Computed values

1. Cs$_2$Rb$_2$OAt$_2$ (I4/mmm), (100)-oriented surface, 5.7 Å slab: DFT-HSE06 specific surface energy 0.12 J m-2
2. Zr$_4$Zn$_3$Al (P4/mmm), (110)-oriented surface, 10.8 Å slab: DFT (LDA) (remark: doubtful: it includes the strain energy of another functional's geometry) specific surface energy 1.91 J m-2
3. Hf$_5$CN$_4$ (C2/m), (110)-oriented surface, 6.0 Å slab: DFT (LDA) (remark: doubtful: it includes the strain energy of another functional's geometry) specific surface energy 3.40 J m-2
4. Cu$_3$Sn$_2$Bi (P6$_3$/mmc), (10$\bar{1}$0)-oriented surface, 3.6 Å slab: r²SCAN+SOC (remark: doubtful: it includes the strain energy of another functional's geometry) specific surface energy 0.51 J m-2
5. Y$_5$PdAl$_4$ (P4/mmm), (110)-oriented surface, 10.0 Å slab: DFT-r2SCAN specific surface energy 1.17 J m-2
6. MgZn2SSe2 (I-4m2), (100) surface, 6.0 Å film: SevenNet-0 (machine-learned potential) specific surface energy 0.43 J m-2
7. RhPtGe2 (Pmn21), (010) surface, 11.1 Å film: DFT-HSE06 (remark: doubtful: it includes the strain energy of another functional's geometry) specific surface energy 2.16 J m-2
8. NaLiTe (P4/nmm), (100)-oriented surface, 13.4 Å slab: WC (remark: doubtful: it includes the strain energy of another functional's geometry) specific surface energy 0.42 J m-2